the oxygen vacancy with an added fluorine atom near the interface of amorphous Al2O3 deposited on monolayer WSe2 (1.7 Å into the a-Al2O3 from interface 1) was studied in HSE06+D3(BJ) (remark: one site in one model; this method missed its lab check), where its isotropic W-183 hyperfine coupling of the atom with the most spin (charge state 0) equals -16.9 MHz.

Within HSE06+D3(BJ), the sulfur vacancy with an added fluorine atom near the interface of amorphous HfO2 deposited on monolayer WS2 (1.5 Å inside the WS2 monolayer, measured from interface 1) (remark: one site in one model; this method missed its lab check) is found to have an isotropic W-183 hyperfine coupling of the atom with the most spin (charge state 0) of 13.2 MHz.